First-principles data

crystal & theory & remark & harmonic specific heat at 100 K [J/(g K)] & harmonic specific heat at 150 K [J/(g K)] & harmonic specific heat at 200 K [J/(g K)] & harmonic specific heat at 250 K [J/(g K)] & harmonic specific heat at 300 K [J/(g K)] & harmonic specific heat at 400 K [J/(g K)] \\
\hline
melt-quenched amorphous (ZrO$_2$)$_{0.486}$(HfO$_2$)$_{0.409}$(Ta$_2$O$_5$)$_{0.105}$ & r²SCAN+rVV10 & a learned potential made the glass & 0.135 & 0.205 & 0.261 & 0.303 & 0.333 & 0.372 \\
melt-quenched amorphous (SiO$_2$)$_{0.451}$(La$_2$O$_3$)$_{0.22}$(HfO$_2$)$_{0.329}$ & r²SCAN+rVV10 & a learned potential made the glass & 0.163 & 0.236 & 0.292 & 0.335 & 0.368 & 0.413 \\
a-Zr$_{51}$Ti$_{16}$Si$_{28}$P$_5$ & DFT (r2SCAN) & a learned potential made the glass & 0.212 & 0.284 & 0.322 & 0.344 & 0.358 & 0.372 \\
melt-quenched amorphous (ZrO$_2$)$_{0.913}$(Y$_2$O$_3$)$_{0.087}$ & r²SCAN+rVV10 & a learned potential made the glass & 0.176 & 0.279 & 0.359 & 0.417 & 0.458 & 0.510 \\